r2SCAN meta-GGA run on amorphous InGaZnO4, O atom (bonded to 3 In and 1 Zn; 2.66 Å from the defect) at interstitial H (charge -1; as H on metal; nearest metals Zn at 1.7 Å, In at 1.9 Å, Zn at 2.6 Å, Zn at 3.4 Å and Ga at 3.4 Å) (remark: such values missed their lab check; a learned potential made the glass; usually not the lowest form at this charge) finished: oxygen-17 quadrupolar coupling C_Q = -1.76 MHz, electric field gradient asymmetry parameter = 0.09